Calculated properties

gaseous CrO2(OiPr)2⁺, doublet, cation of: diisopropoxodioxochromium
functional: ωB97X-D3(BJ)
remark: the ion is at best metastable
distance from the Cr centre to the nearest ligand O atom: 1.535 Å
center-to-ligand d_max(Cr–O): 1.898 Å
smallest O–Cr–O bond angle: 105 degrees
max. bond angle O-Cr-O: 114 degrees